Crystal  Symmetry  Theory  Volume that each H atom adds [Å³]
URhIn  P-62m  r2SCAN  3.4
CeMgNi4  F-43m  r2SCAN  4.0